Computed values

According to r²SCAN, tetragonal Pd5AuCu2 in I4/mmm has a cell length a of 5.452 Å, a lattice parameter c of 7.790 Å, a mass density of 12.28 g/cc and an average nearest-neighbor distance of 2.726 Å.

According to PBEsol, orthorhombic YBiOS2 in Ima2 has a cell length a of 5.577 Å, a unit cell dimension b of 6.681 Å, a lattice parameter c of 10.76 Å, a mass density of 6.263 g/cc and an average nearest-neighbor distance of 2.434 Å.

At the PBEsol level, orthorhombic Ir2PtCu2Al3 in Cmm2 shows a cell length a of 5.487 Å, a unit cell dimension b of 7.167 Å, a lattice parameter c of 5.474 Å, a mass density of 12.15 g/cc and an average nearest-neighbor distance of 2.547 Å.

According to HSE06, Ga3B4P7 in I-4m2 (at 1.5 GPa) has a cell length a of 3.424 Å, a lattice parameter c of 35.41 Å, a mass density of 3.754 g/cc, an average nearest-neighbor distance of 2.079 Å, a minimum distance from P to its nearest neighbors of 2.022 Å and a maximum distance from P to its first-shell neighbors of 2.282 Å.